With DD-PBE0 on HSE06 geometries, we obtain for the (Mg_In + F_O) complex in cubic In₂O₃ (charge +1, spin 1/2, on the In site with 6 O at a mean 2.18 Å, about C1 symmetry, nucleus: In with 6 O at 2.12 to 2.29 Å, 2.29 Å from the atom with the most spin) (remark: the isotropic part lacks core polarization) an isotropic part of the ¹¹⁵In hyperfine interaction of -52.0 MHz and a b(¹¹⁵In) (A∥ = a + 2b) of -2.28 MHz. With r2SCAN on HSE06 geometries, we obtain for N on O's site next to a vacancy of O in InGaZnO4 in P2/m (Ga and Zn ordered in rows, charge 0, spin 1/2, on the O site with 2 Ga and 2 Zn at a mean 1.99 Å and the O site with 2 Ga and 2 Zn at a mean 2.03 Å, about C1 symmetry, nucleus: In with 6 O at 2.14 to 2.22 Å, 3.6 Å from the atom with the most spin) (remark: this charge is never the stable one; the isotropic part lacks core polarization) an isotropic part of the ¹¹⁵In hyperfine interaction of 79.7 MHz and a b(¹¹⁵In) (A∥ = a + 2b) of 1.76 MHz.